Computed values

r²SCAN gives Ga3Al3P2Sb4 (space group P3m1) (-0.75% uniaxial strain along [11-20]) an average strain perpendicular to the loading direction of 0.194 %. PBEsol gives FeCo2NiN (space group P4/mmm) (on the lattice of FeCo2PdN) (remark: without LO-TO splitting) a top zone-centre optical mode of 613 1/cm. PBEsol predicts that Zn3Al (space group I4/mmm) (remark: without LO-TO splitting) has a top zone-centre optical mode of 242 1/cm. PBEsol predicts that Mg4Cu3AgAl4 (space group P2/m) has a B0 of 87 GPa. PBEsol predicts that ScGaAu2O6 (space group P2/m) (remark: doubtful) has an average electron effective mass of 0.46 mₑ. r2SCAN+rVV10 predicts that NaBaAgPbSe4 (space group I-4) has an average electron effective mass of 0.33 mₑ. r2SCAN+D3(BJ) gives Sc6S2Se2Te5 (space group C2/m) (remark: without LO-TO splitting) a top zone-centre optical mode of 339 1/cm. r2SCAN+D3(BJ) gives hafnium(IV) telluride (HfTe2) (space group P63mc) (at 6 GPa) a min. optical phonon freq. at Γ (imag. as negative) of 29.39 1/cm. PBEsol predicts that TaRuIrRh (space group Pmmm) has an electrical resistivity at 300 K of 10.2 μΩ cm. rVV10 predicts that H5NI2 (space group Imm2) has a min. optical phonon freq. at Γ (imag. as negative) of 54.11 1/cm. ωB97X predicts that Ga2B4As3Bi3 (space group P3m1) has a computed E_gap of 4.51 eV. PBEsol gives Au2InCuSb2 (space group R3m) an electronic density of states near the Fermi level (within about 0.2 eV) of 0.431 states/eV per atom.